We ran r2SCAN+rVV10 on a surface Si atom (bonded to O and 2 Ge, and to O of the adsorbate; 1.1 Å below the adsorbate-free surface's top heavy atom) beside reacted MoO2Cl2 (split into Cl2MoO (on Ge and H) and O (on Ge and Si)) on Si$_{0.5}$Ge$_{0.5}$(100) with Si–OH and Ge–H on every dimer, alternating sides along the dimer row (coverage = 0.82/nm2) (remark: one random arrangement of the alloy; other products may be lower) and found that its d_Si-O is 1.62 Å, its minimum bond distance r$_{min}$(Si–Ge) is 2.41 Å, its d$_{max}$(Si–Ge) is 2.43 Å and its Si–O(ads) bond length is 1.68 Å.